{"compound": "cubic Zn2Ti3O8", "method": "HSE06 hybrid DFT", "computed minimum direct energy gap [eV]": 4.42, "computed E_gap with SO coupling [eV]": 4.42}
{"compound": "NaNi2(SeO4)2(OH)·H2O", "space_group": "Cm", "method": "r2SCAN+U", "electron effective mass along an axis tilted 10 degrees from [10−1] [m_0]": 0.57, "electron effective mass along b [m_0]": 0.61, "[101]-direction electron mass [m_0]": 0.65}